Simulation summary

ErLiCs2Br6 (R-3m) / r2SCAN+rVV10 / nearest neighbours (Li–Br): 2.69 Å / nearest neighbours (Er–Br): 2.73 Å / nearest neighbours (Cs–Br): 3.84 Å
Mo2CrS4 (C2/c) / r2SCAN / bulk over shear modulus: 1.65 / longitudinal sound speed: 5.68 km/s / transverse sound speed: 3.29 km/s / mean sound speed: 3.65 km/s / Debye temperature: 426 K / minimum lattice thermal conductivity: 1.0 W/(m K)
AlFe3Nb2 (P63/mmc) / r2SCAN / shear modulus: 89.9 GPa / Young's modulus: 228 GPa / Poisson ratio: 0.27 / density: 7.58 g/cm³ / hydrostatic bulk modulus: 164 GPa / universal anisotropy index: 0.62
dicalcium hexaborate (P21/c) / r2SCAN / distance to the next valence band: 0.00 eV
UOs3B2 (P6/mmm) / r2SCAN / resistivity times mean free path along worst axis: 21.7 ×10⁻¹⁶ Ω m²
FeRhO4 (P21/c) / r2SCAN+U / volume: 10.3 Å³/atom
A-site-ordered perovskite Mn4Cu3BiO12 / r2SCAN / mean spins with what they induce (Mn): 2.49 μB
LaCaPH2 (Cmcm) / HSE06 / computed least direct gap: 1.11 eV / computed band gap with spin-orbit coupling: 1.06 eV
TiAgPS5 (P-1) / r2SCAN+rVV10 / gap slope with pressure: -46.3 meV/GPa / computed gap slope with log volume: 0.87 eV / computed least direct gap slope with log volume: 0.72 eV / hydrostatic bulk modulus: 18.9 GPa
GaSm4SbS9 (Aea2) / r2SCAN / mean electron mass: 2.30 m_e
ordered Ba0.5Sr0.5Te (P4/mmm) / r2SCAN+rVV10 / volume: 40.3 Å³/atom
GaPd4Ba2Sb3 (P-4m2) / r2SCAN / electrons per atom (filled shells, Ga 4p): 2.1 / electrons per atom (filled shells, Sb 5s): 1.6 / band centre from the Fermi level (filled shells, Sb 5s): -9.61 eV / electrons per atom (filled shells, Sb 5p): 3.7 / band centre from the Fermi level (filled shells, Sb 5p): -3.02 eV